Task: estimate the harmonic transition-state theory on rev-vdW-DF2 result for surface reaction Ir(CF₃C(O)CC(CF₃)O)(CO)₂* = Ir(CO)₂* + CF₃C(O)CC(CF₃)O* at Ir(100) (remark: this method missed its lab check on barriers).
Answer: log10 of the rate constant of the forward reaction in s⁻¹ at 200 °C 10.9, log10 of the rate constant of the forward reaction in s⁻¹ at 300 °C 11.3, log10 of the rate constant of the forward reaction in s⁻¹ at 400 °C 11.6 and log10(k_rev/s⁻¹) at 300 °C, per site at unit coverages 6.1

Task: estimate the DD-PBE0 on HSE06 geometries result for osmium at the silicon position in beta-Si₃N₄ (P6₃/m) (charge +1, spin 1/2, about Cs symmetry, nucleus: Si with 4 N at 1.71 to 1.75 Å, 3.06 Å from the atom with the most spin, mean of 2 alike).
Answer: ∫(ρ↑ − ρ↓) dV over the atom's Voronoi cell 0.004 electrons

Q: What does DFT-r2SCAN give for an In atom (bonded to 5 O; 3.62 Å from the defect) at interstitial H (charge +1; as a hydroxyl; nearest metals Ga at 2.5 Å, In at 2.6 Å, Ga at 2.6 Å, Ga at 2.7 Å and In at 2.8 Å) in amorphous In-Ga oxide (In:Ga = 1:1) (remark: such values missed their lab check, which had only other elements; a learned potential made the glass; includes a lasting rearrangement of the glass)?
A: The ¹¹⁵In NMR quadrupolar coupling parameter C_Q is 174 MHz and the η (EFG) is 0.59.

Task: estimate the DFT-r2SCAN result for the beryllium–germanium complex (Be_Al–Ge_Al) in wurtzite AlN (P6₃mc) (most stable geometry for each charge state) (remark: the pair may not be bound; not checked against measurements).
Answer: relaxation volume at charge -2, Fermi level at the top of the valence band 5.6 Å3, relaxation volume of the defect with charge -2, electron chemical potential at the CBM -7.9 Å3, biaxial strain coefficient of the formation energy ((001) plane, tensile strain positive) in charge state -2, Fermi energy at the valence-band maximum -182 meV/% and formation energy strain slope, uniaxial tension ∥ [100], q = -2, E_F − E_VBM = 0 -65 meV/%

Task: estimate the HSE06 on r²SCAN geometries result for an O atom (bonded to 1 In and 3 Ga; 3.71 Å from the defect) at interstitial H (charge -1; as H on metal; nearest metals Ga at 1.5 Å, Ga at 2.5 Å, Ga at 3.0 Å, Ga at 3.1 Å and Ga at 3.3 Å) in amorphous indium gallium oxide with an atomic In:Ga ratio of 1:2 (remark: such values missed their lab check; a learned potential made the glass; usually not the lowest form at this charge).
Answer: electric quadrupole coupling constant C_Q of the O-17 nucleus 1.29 MHz

Q: What does RPBE give for CuI (F4̄3m) ((111)[112̄] shear loading, all other σ_ij = 0) (remark: the same calculation in r2SCAN missed its lab check; another distortion may set in much earlier)?
A: The ideal shear strength τ_max (first peak of true stress vs. strain) is 2.00 GPa.

Task: estimate the LAK on r²SCAN geometries result for a Zn atom (neighbours O at 1.92, 1.96, 1.98 and 2.11 Å; nearest metal Ga at 2.69 Å; 3.39 Å from the defect) at interstitial H (charge +1; as a hydroxyl; nearest metals Ga at 2.5 Å, Zn at 2.6 Å, Ga at 3.2 Å, Zn at 3.3 Å and Ga at 3.3 Å) in amorphous gallium zinc oxide with an atomic Ga:Zn ratio of 2:1 (remark: such values missed their lab check; a learned potential made the glass; includes a lasting rearrangement of the glass).
Answer: ⁶⁷Zn quadrupolar coupling constant C_Q 19.1 MHz and η (EFG) 0.69

Q: What does HSE06//r²SCAN+rVV10 give for a single Na adatom on clean Ge(100)-p(2×2) with buckled dimers (remark: the same calculation in r2SCAN+rVV10 missed its lab check on barriers; it lies within the top layers, so is no ordinary adatom; may depend on the cell and k-mesh)?
A: The adatom migration barrier for hopping in the most favorable direction is 0.050 eV and the hopping diffusion barrier along the second easiest direction is 0.202 eV.

Q: What does DFT-r2SCAN give for a Ga atom (bonded to 4 O; 3.80 Å from the defect) at interstitial H (charge +1; as a hydroxyl; nearest metals In at 2.5 Å, In at 2.6 Å, Ga at 2.9 Å, In at 3.2 Å and In at 3.5 Å) in low-density amorphous InGaZnO₄ (5.53 g/cm³) (remark: such values missed their lab check; a learned potential made the glass; the sign means little, as η is near 1)?
A: The ⁷¹Ga NMR quadrupolar coupling parameter C_Q is 9.0 MHz and the η (EFG) is 1.

Q: What does TASK on r²SCAN geometries give for Ga-substituted diamond (Fd-3m, Ga/(Ga+C) = 1.56%, Ga content 2.8×10²¹ cm⁻³) (neutral dopants in a periodic supercell, undoped r2SCAN lattice parameters, without SOC) (remark: not checked against measurements)?
A: The calculated E_g (undoped host) is 4.302 eV.

Task: estimate the HSE06 + transition-state theory with a kT/h prefactor result for an O vacancy near the Al₂O₃/In-terminated InP(001) interface (2.5 Å into the amorphous Al2O3 from interface 1, the upper cation-terminated (001) face of InP against Al2O3, total charge +1, reaction: H in the O vacancy → the vacancy + H on a nearby anion) (remark: one path at one site in one model; not checked against measurements).
Answer: log10 of the forward rate constant (s⁻¹) from the ZPE-corrected barrier at 125 °C -6.6, log10 of the forward rate constant (s⁻¹) from the ZPE-corrected barrier at 400 °C 1.6, zero-point-corrected log10 of the reverse reaction rate in s⁻¹ at 125 °C 10.0 and zero-point-corrected log10 of the reverse reaction rate in s⁻¹ at 400 °C 11.4

Task: estimate the r²SCAN on r²SCAN+rVV10 geometries result for P-substituted 2H-MoTe₂ (P63/mmc, 1.56% of Te replaced, N_P = 4.1×10²⁰ cm⁻³) (layered bulk, neutral dopants in a periodic supercell, undoped r2SCAN+rVV10 lattice parameters, without SOC) (remark: not checked against measurements; its carriers are neither clearly free nor bound; the valence band edge is ill-defined).
Answer: calculated ⟨E⟩ − E_v of the minority-spin impurity band in the bandgap 0.27 eV, calculated lower edge of the spin-down (minority) in-gap impurity band relative to E_V 0.25 eV, calculated minority-spin in-gap impurity band maximum above the valence band edge 0.30 eV, in-gap impurity band (IB) occupancy for minority spin 1 %, P-projected weight of the in-gap impurity band (minority spin) 16 % and weight of the minority-spin in-gap impurity band on the neighbors of P 19 %

Q: What does PBE0-D3(BJ)//ωB97X-D3(BJ) give for the pre-reaction complex for the gas-phase abstraction reaction Ga(CH₃)₃ + F → Ga(CH₂)(CH₃)₂ + HF (doublet state) (remark: not checked against measurements)?
A: The ΔH(298 K) relative to separated reactants is -269.3 kJ mol⁻¹.

Q: What does HSE06 on r²SCAN geometries give for an H atom (neighbours Zn at 1.59 Å (which has 3 O), Zn at 1.89 Å (4 O); nearest O at 2.44 and 2.64 Å) at an O vacancy with one H 3.5 Å away (charge -1; as H on metal; the missing O was bonded to 1 In and 3 Zn; the metals nearest to the vacant site are In at 1.6 Å, Zn at 1.9 Å, Zn at 2.6 Å, Zn at 2.6 Å and Zn at 3.0 Å) in amorphous indium zinc oxide with an atomic In:Zn ratio of 1:5 (remark: such values missed their lab check, which had only other elements; a learned potential made the glass; metals trap two of the electrons, and in HSE06 such forms are almost never as stable as charge +1; includes a lasting rearrangement of the glass)?
A: The ²H C_Q is 0.084 MHz and the η (EFG) is 0.01.

Q: What does DFT-r2SCAN give for an O atom (bonded to 2 In and 2 Ga; 2.83 Å from the defect) at interstitial H (charge -1; as H on metal; nearest metals Ga at 1.7 Å, In at 2.3 Å, Ga at 2.9 Å, Ga at 3.2 Å and In at 3.3 Å) in amorphous In-Ga oxide (In:Ga = 3:1) (remark: such values missed their lab check; a learned potential made the glass; usually not the lowest form at this charge)?
A: The electric quadrupole coupling constant C_Q of the O-17 nucleus is 4.06 MHz and the η (EFG) is 0.18.

Q: What does ωB97M-V//ωB97X-D3(BJ) give for the gas-phase protolysis Al(CH3)2Cl + PH3 → Al(CH3)(PH2)Cl + CH4?
A: The enthalpy change of the reaction at 298 K is -40.2 kJ mol⁻¹, the reaction free energy ΔG at 100 °C and 1 bar is -38.3 kJ mol⁻¹, the reaction free energy ΔG at 200 °C and 1 bar is -38.0 kJ mol⁻¹, the reaction free energy ΔG at 300 °C and 1 bar is -37.7 kJ mol⁻¹ and the reaction free energy ΔG at 400 °C and 1 bar is -37.4 kJ mol⁻¹.